First-principles data

Pt3Zn2 (P4/mmm), (110) surface, 4.0 Å film by DFT-PBEsol => γ_surf 1.96 J m-2
intermetallic TiNb2Co4Ag (C2/m) by DFT-r2SCAN => magnetization M 0.40 μ_B/atom
KBiSeTe(11-20) slab (R3m), 10.9 Å film by DFT (LDA) => conduction band minimum below the vacuum level 3.56 eV
Cu5AsSe6 (C2/m), neutral v_Se center (site 2 of 2), 36-atom cell by DFT-HSE06 => D(E) averaged from about 0.4 eV below to about 0.4 eV above EF 0.358 states/eV per atom